| Formula | Space group | Case | Method | Result |
|---|---|---|---|---|
| monoclinic Nb3TaAs2P2 | No. 8 | biaxial ε_∥ = -1%, (001) plane | PBEsol | longest distance from P to its first shell of neighbours 2.525 Å; strain normal to the (001) plane 0.909 % |
| monoclinic ordered GaP0.375As0.625 | No. 3 | ε_[100] = -2.25%, uniaxial | r2SCAN | longest distance from P to its first shell of neighbours 2.380 Å; mean transverse strain 0.489 % |
| Ru3Ni3P4 | Pmm2 | -1.6% uniaxial strain along [001] | PBE | longest distance from P to its first shell of neighbours 2.607 Å; mean transverse strain 0.650 % |
| GaAl5N3P3 | Cm | +1% biaxial strain in the (001) plane | PBEsol | longest distance from P to its first shell of neighbours 2.438 Å; strain normal to the (001) plane -0.781 % |
| In4Al2P3Sb3 | Cm | +1.2% uniaxial strain along [100] | r2SCAN | longest distance from P to its first shell of neighbours 2.611 Å; mean transverse strain -0.323 % |
| In5N2P3 | Cm | -1% biaxial strain in the (11-20) plane | r2SCAN | longest distance from P to its first shell of neighbours 2.536 Å; strain normal to the (11-20) plane 0.836 % |
| orthorhombic PbGePBr | No. 31 | biaxial ε_∥ = -1%, (010) plane | rev-vdW-DF2 | longest distance from P to its first shell of neighbours 2.436 Å; strain normal to the (010) plane 0.759 % |
| orthorhombic BPS4 | No. 23 | biaxial ε_∥ = +1.2%, (001) plane | r²SCAN+D3(BJ) | longest distance from P to its first shell of neighbours 2.044 Å; strain normal to the (001) plane -1.278 % |
| orthorhombic Cr2WTaP4 | No. 38 | - | r2SCAN | longest distance from P to its first shell of neighbours 2.485 Å |
| orthorhombic NbTaAsP | No. 44 | under 5 GPa pressure | PBE | longest distance from P to its first shell of neighbours 2.550 Å; change in volume -2.600 % |
| MnP-type FeP | - | - | PBEsol | longest distance from P to its first shell of neighbours 2.574 Å |
| orthorhombic AlInPAs | No. 25 | biaxial ε_∥ = -1.2%, (001) plane | PBE | longest distance from P to its first shell of neighbours 2.569 Å; strain normal to the (001) plane 1.215 % |
| orthorhombic TiNa4P2O9 | No. 67 | ε_[001] = -1%, uniaxial | PBEsol | longest distance from P to its first shell of neighbours 1.577 Å; mean transverse strain 0.236 % |
| orthorhombic Al2AsPO8 | No. 16 | biaxial ε_∥ = -2.4%, (100) plane | PBE+D3(BJ) | longest distance from P to its first shell of neighbours 1.571 Å; strain normal to the (100) plane 0.165 % |
| monoclinic WP2 | - | ε_[010] = +1.5%, uniaxial | PBEsol | longest distance from P to its first shell of neighbours 2.760 Å; mean transverse strain -0.255 % |
| monoclinic Al2GaN2P | No. 4 | ε_[100] = +3%, uniaxial | PBE | longest distance from P to its first shell of neighbours 2.376 Å; mean transverse strain -0.767 % |
| monoclinic ordered InP0.5As0.5 | No. 8 | ε_[100] = -1%, uniaxial | PBE | longest distance from P to its first shell of neighbours 2.614 Å; mean transverse strain 0.282 % |
| orthorhombic ordered GaP0.75Sb0.25 | No. 38 | ε_[100] = +0.5%, uniaxial | PBE | longest distance from P to its first shell of neighbours 2.479 Å; mean transverse strain -0.106 % |
| orthorhombic SbGa2P2As | No. 44 | biaxial ε_∥ = -3%, (100) plane | PBE | longest distance from P to its first shell of neighbours 2.376 Å; strain normal to the (100) plane 1.779 % |
| monoclinic ordered GaP0.5As0.5 | No. 8 | biaxial ε_∥ = +3.6%, (010) plane | PBEsol | longest distance from P to its first shell of neighbours 2.448 Å; strain normal to the (010) plane -1.511 % |
| monoclinic AlGa3In2P6 | No. 8 | biaxial ε_∥ = -0.8%, (100) plane | PBEsol | longest distance from P to its first shell of neighbours 2.520 Å; strain normal to the (100) plane 0.538 % |
| AlSbP2Br2 | P2/m | at 2 GPa | PBEsol | longest distance from P to its first shell of neighbours 2.115 Å; change in volume -4.452 % |
| monoclinic ordered Ta0.25Nb0.75P | No. 5 | ε_[100] = +2%, uniaxial | PBEsol | longest distance from P to its first shell of neighbours 2.562 Å; mean transverse strain -0.451 % |
| monoclinic Al2Ga4P5Sb | No. 8 | biaxial ε_∥ = -0.8%, (010) plane | PBEsol | longest distance from P to its first shell of neighbours 2.399 Å; strain normal to the (010) plane 0.484 % |
| orthorhombic Ga2B3P5 | No. 44 | - | PBEsol | longest distance from P to its first shell of neighbours 2.046 Å |
| orthorhombic Zn3PAs | No. 67 | under 16 GPa pressure | r2SCAN | longest distance from P to its first shell of neighbours 2.335 Å; change in volume -14.03 % |
| orthorhombic Al5PAs3Sb | No. 44 | - | PBE | longest distance from P to its first shell of neighbours 2.432 Å |
| orthorhombic ordered InP0.8As0.2 | No. 44 | ε_[010] = -3%, uniaxial | PBE | longest distance from P to its first shell of neighbours 2.586 Å; mean transverse strain 0.790 % |
| TiVP2 | Imm2 | +2.4% biaxial strain in the (010) plane | PBE | longest distance from P to its first shell of neighbours 2.517 Å; strain normal to the (010) plane -2.181 % |
| orthorhombic AlB2P2As | No. 44 | ε_[010] = -2%, uniaxial | PBEsol | longest distance from P to its first shell of neighbours 2.020 Å; mean transverse strain 0.323 % |
| monoclinic ordered AlP0.5As0.5 | No. 8 | biaxial ε_∥ = +0.8%, (001) plane | PBE | longest distance from P to its first shell of neighbours 2.415 Å; strain normal to the (001) plane -0.400 % |
| Ga4P2AsSb | Pmm2 | +2% biaxial strain in the (100) plane | PBE | longest distance from P to its first shell of neighbours 2.473 Å; strain normal to the (100) plane -0.923 % |